[optB86b-vdW] SrPbAu4S4 (C2): density = 8.37 g/cm^3, energy above the convex hull of competing phases = 31 meV atom⁻¹
[r²SCAN] CsAgH2 (R-3c): density = 4.25 g/cm^3, energy above the convex hull of competing phases = 39 meV atom⁻¹, atomization energy per atom = 2.16 eV/atom